Computed values

crystal  method  remark  result
single Cu adatom on Cu(111) with 25% of the surface-layer atoms replaced by Ru  transition-state theory on RPBE with PBEsol's prefactor  not checked against measurements; the slab's magnetism may be an artefact; the added element's arrangement is assumed; only a scale, as the barrier is under 3 kT  jump rate per path along the easiest diffusion direction at 400 °C 1.4e+11 s⁻¹
a single Cu adatom on Ru(0001) with Pt in a quarter of its top layer  transition-state theory on RPBE with r2SCAN+rVV10's prefactor  not checked against measurements; the added element's arrangement is assumed; only a scale, as the barrier is under 3 kT  jump rate per path along the easiest diffusion direction at 400 °C 9.5e+10 s⁻¹
isolated Ru adatom on W(110) with 25% Mn in the top layer  transition-state theory on RPBE with PBEsol's prefactor  not checked against measurements; the added element's arrangement is assumed  jump rate per path along the easiest diffusion direction at 25 °C 0.021 s⁻¹; jump rate per path along the easiest diffusion direction at 100 °C 13 s⁻¹; jump rate per path along the easiest diffusion direction at 250 °C 20000 s⁻¹; jump rate per path along the easiest diffusion direction at 400 °C 1.1e+06 s⁻¹
single O atom adsorbed on the pristine β-Si3N4(0001) surface  transition-state theory on r2SCAN+rVV10  this method missed its lab check on barriers; the surface is metastable, as it has a lower form  jump rate per path along the easiest diffusion direction at 25 °C 1.8e-11 s⁻¹; jump rate per path along the easiest diffusion direction at 100 °C 1e-06 s⁻¹; jump rate per path along the easiest diffusion direction at 250 °C 0.28 s⁻¹; jump rate per path along the easiest diffusion direction at 400 °C 290 s⁻¹
a single Mo adatom on Mo(110) with Mg in a quarter of its top layer  transition-state theory on PBEsol with r2SCAN+rVV10's prefactor  not checked against measurements; the added element's arrangement is assumed  jump rate per path along the easiest diffusion direction at 25 °C 2.3e-20 s⁻¹; jump rate per path along the easiest diffusion direction at 100 °C 8.8e-14 s⁻¹; jump rate per path along the easiest diffusion direction at 250 °C 2.8e-06 s⁻¹; jump rate per path along the easiest diffusion direction at 400 °C 0.041 s⁻¹
a single Ru adatom on one layer of pseudomorphic Cu on Co(0001)  transition-state theory on RPBE  not checked against measurements; the added element's arrangement is assumed; only a scale, as the barrier is under 3 kT  jump rate per path along the easiest diffusion direction at 25 °C 6.9e+11 s⁻¹; jump rate per path along the easiest diffusion direction at 100 °C 8e+11 s⁻¹; jump rate per path along the easiest diffusion direction at 250 °C 9.6e+11 s⁻¹; jump rate per path along the easiest diffusion direction at 400 °C 1.1e+12 s⁻¹
single N atom adsorbed on graphene  transition-state theory on rev-vdW-DF2  the same calculation in r2SCAN+rVV10 missed its lab check on barriers; the prefactor is assumed, and may be tenfold off  jump rate per path along the easiest diffusion direction at 25 °C 0.015 s⁻¹; jump rate per path along the easiest diffusion direction at 100 °C 16 s⁻¹; jump rate per path along the easiest diffusion direction at 250 °C 51000 s⁻¹; jump rate per path along the easiest diffusion direction at 400 °C 4.7e+06 s⁻¹
a single Ir adatom on two layers of pseudomorphic Cu on Ir(111)  transition-state theory on RPBE  not checked against measurements; the adatom is metastable, as it's lower once it enters or rearranges the surface; it's partly embedded in the top layer; the added element's arrangement is assumed; the prefactor is assumed, and may be tenfold off; only a scale, as the barrier is under 3 kT  jump rate per path along the easiest diffusion direction at 400 °C 1.2e+12 s⁻¹
single Si adatom on bare Si(100), with buckled dimers (p(2×2))  transition-state theory on PBEsol with r2SCAN+rVV10's prefactor  the same calculation in r2SCAN+rVV10 missed its lab check on barriers; probably depends on the cell's size  jump rate per path along the easiest diffusion direction at 25 °C 48000 s⁻¹; jump rate per path along the easiest diffusion direction at 100 °C 2.1e+06 s⁻¹; jump rate per path along the easiest diffusion direction at 250 °C 1.5e+08 s⁻¹; jump rate per path along the easiest diffusion direction at 400 °C 1.6e+09 s⁻¹
a single Pt adatom on bare NiSi(010), in the setting Pnma, whose b is the shortest axis  transition-state theory on r2SCAN+rVV10  this method missed its lab check on barriers; probably depends on the cell's size; the thin slab distorts; the surface is metastable, as it has a lower form  jump rate per path along the easiest diffusion direction at 25 °C 0.17 s⁻¹; jump rate per path along the easiest diffusion direction at 100 °C 78 s⁻¹; jump rate per path along the easiest diffusion direction at 250 °C 85000 s⁻¹; jump rate per path along the easiest diffusion direction at 400 °C 4.1e+06 s⁻¹
a single Cu adatom on TiN(111), with a full layer of O in the places of the next N, and H on one O in three  transition-state theory on RPBE with r2SCAN+rVV10's prefactor  the same calculation in r2SCAN+rVV10 missed its lab check on barriers; the adatom is only metastable, as it can react with the surface; an idealized termination  jump rate per path along the easiest diffusion direction at 25 °C 2.9e+10 s⁻¹; jump rate per path along the easiest diffusion direction at 100 °C 8.9e+10 s⁻¹; jump rate per path along the easiest diffusion direction at 250 °C 3.2e+11 s⁻¹
individual Co atom on the (111) surface of Pd  transition-state theory on PBEsol  the same calculation in r2SCAN+rVV10 missed its lab check on barriers  jump rate per path along the easiest diffusion direction at 25 °C 4.5e+09 s⁻¹; jump rate per path along the easiest diffusion direction at 100 °C 1.7e+10 s⁻¹; jump rate per path along the easiest diffusion direction at 250 °C 7.5e+10 s⁻¹
individual W atom on the (111) surface of Pt  transition-state theory on RPBE with r2SCAN+rVV10's prefactor  the same calculation in r2SCAN+rVV10 missed its lab check on barriers  jump rate per path along the easiest diffusion direction at 25 °C 1.7e+06 s⁻¹; jump rate per path along the easiest diffusion direction at 100 °C 3.3e+07 s⁻¹; jump rate per path along the easiest diffusion direction at 250 °C 9.7e+08 s⁻¹; jump rate per path along the easiest diffusion direction at 400 °C 6.3e+09 s⁻¹
single Cu atom adsorbed on the pristine β-Mo2N(001) surface  transition-state theory on RPBE with rev-vdW-DF2's prefactor  the same calculation in r2SCAN+rVV10 missed its lab check on barriers  jump rate per path along the easiest diffusion direction at 25 °C 0.082 s⁻¹; jump rate per path along the easiest diffusion direction at 100 °C 57 s⁻¹; jump rate per path along the easiest diffusion direction at 250 °C 97000 s⁻¹; jump rate per path along the easiest diffusion direction at 400 °C 6.1e+06 s⁻¹
C/GaN(10-10) (single adatom, bare surface)  transition-state theory on HSE06//r2SCAN+rVV10 with r2SCAN+rVV10's prefactor  the same calculation in r2SCAN+rVV10 missed its lab check on barriers; the adatom is metastable, as it's lower once it enters or rearranges the surface; the prefactor is assumed, and may be tenfold off  jump rate per path along the easiest diffusion direction at 25 °C 1.2e-37 s⁻¹; jump rate per path along the easiest diffusion direction at 100 °C 1.1e-27 s⁻¹; jump rate per path along the easiest diffusion direction at 250 °C 2.9e-16 s⁻¹; jump rate per path along the easiest diffusion direction at 400 °C 6.1e-10 s⁻¹
Si/AlN(10-10) (single adatom, bare surface)  transition-state theory on PBEsol with r2SCAN+rVV10's prefactor  the same calculation in r2SCAN+rVV10 missed its lab check on barriers  jump rate per path along the easiest diffusion direction at 25 °C 7.7e+08 s⁻¹; jump rate per path along the easiest diffusion direction at 100 °C 4.4e+09 s⁻¹; jump rate per path along the easiest diffusion direction at 250 °C 3.1e+10 s⁻¹; jump rate per path along the easiest diffusion direction at 400 °C 9.3e+10 s⁻¹
lone Ru adatom on a single pseudomorphic Ru layer supported on Ta(110)  transition-state theory on r2SCAN+rVV10  not checked against measurements; the adatom is partly embedded, or the surface buckles under it; the slab's magnetism may be an artefact; the clean slab's structure differs between functionals; the added element's arrangement is assumed; the prefactor is assumed, and may be tenfold off  jump rate per path along the easiest diffusion direction at 25 °C 30000 s⁻¹; jump rate per path along the easiest diffusion direction at 100 °C 1.8e+06 s⁻¹; jump rate per path along the easiest diffusion direction at 250 °C 2e+08 s⁻¹; jump rate per path along the easiest diffusion direction at 400 °C 2.9e+09 s⁻¹
Ru_1/α-Al2O3(0001) (adatom on the bare support)  transition-state theory on r2SCAN+rVV10  this method missed its lab check on barriers; functionals disagree on its spin  jump rate per path along the easiest diffusion direction at 25 °C 340000 s⁻¹; jump rate per path along the easiest diffusion direction at 100 °C 8e+06 s⁻¹; jump rate per path along the easiest diffusion direction at 250 °C 3e+08 s⁻¹; jump rate per path along the easiest diffusion direction at 400 °C 2.2e+09 s⁻¹
individual Ta atom on the (111) surface of Al  transition-state theory on RPBE  the same calculation in r2SCAN+rVV10 missed its lab check on barriers; the prefactor is assumed, and may be tenfold off; only a scale, as the barrier is under 3 kT  jump rate per path along the easiest diffusion direction at 400 °C 8.3e+11 s⁻¹